We ran SevenNet-l3i5 (machine-learned potential) on YAgSi (P-6m2) (remark: without LO-TO splitting) and found that its maximum zone-center phonon frequency (no LO-TO splitting) is 248 1/cm.